Calculated properties

Formula & Case & Method & Remark & Result \\
\hline
OH-terminated amorphous SiO2 (4.1 OH nm⁻²) & HfCl4 adsorbed on a full inhibitor layer of butyltrihydroxysilane (bound by Si(nBu)(OH)3 + H* → SiC4H11O2* + H2O; 2.8 per nm²), 1.45 nm² surface unit cell, gas-phase pressure of 10 Pa & transition-state theory on r2SCAN+rVV10 & not checked against measurements; one patch of a glass that a learned potential made; the slab has a lower form; with estimated vibrations & log10(equilibrium coverage) of the molecularly adsorbed species at 250 °C, as a fraction of sites and with reactions neglected 0.0 \\
reaction cymene* + O* → cyclo[C(CH(CH2)(CH3))CHCHC(CH3)CHCH]* + OH* on Ru(10-15) & cymene: p-cymene & optB88-vdW//rev-vdW-DF2 & not checked against measurements & ΔEr (each adsorbed species calculated separately) 0.00 eV \\